DFT results

| compound | space group | case | theory | result |
|---|---|---|---|---|
| CdInGaSe4 | I-4 | Zn substituting for Ga, 1 in 5 | PET-OMat-S (machine-learned potential) | substitution energy 0.68 eV |
| δ-Pd2Al3 | P-3m1 | - | SevenNet-0 (machine-learned potential) | volume 16.3 Å³/atom |